Calculated properties

* hexagonal PtSn(10-10)/orthorhombic perovskite barium titanate (010) junction: r2SCAN+rVV10 (remark: this method failed a lab check: work of separation) ideal work of separation (W_sep) 0.97 J/m²
* R-3m B6As(10-11) on Fm-3m SrO(100): r2SCAN+rVV10 ideal work of separation (W_sep) 0.54 J/m², shortest nearest-neighbor distance across the interface 3.12 Å, interface dipole (ID) 1.71 eV
* rock-salt ThGe(100)/cubic vanadium nitride (100) junction: r2SCAN+rVV10 ideal work of separation (W_sep) 1.62 J/m², shortest nearest-neighbor distance across the interface 2.45 Å, junction contact potential 0.12 eV
* tetragonal tin(110)/D03-ordered triiron aluminide (100) junction: r2SCAN+rVV10 ideal work of separation (W_sep) 2.72 J/m², shortest nearest-neighbor distance across the interface 2.66 Å, junction contact potential 0.51 eV
* body-centered cubic tungsten(111)/trigonal zirconium diselenide (0001) junction: r2SCAN+rVV10 (remark: this method failed a lab check: work of separation) ideal work of separation (W_sep) 1.66 J/m²
* monoclinic CuAl(001)/tetragonal InGaP2(100) [zincblende (110)] junction: r2SCAN+rVV10 (remark: this method failed a lab check: work of separation) ideal work of separation (W_sep) 1.95 J/m²
* cubic indium oxide (110)/cubic beryllium sulfide (110) junction: r2SCAN+rVV10 ideal work of separation (W_sep) 2.15 J/m², shortest nearest-neighbor distance across the interface 1.57 Å, interface dipole (ID) -2.17 eV
* face-centered cubic aluminum(100)/orthorhombic calcium titanate (010) junction: r2SCAN+rVV10 (remark: this method failed a lab check: work of separation) ideal work of separation (W_sep) 1.51 J/m²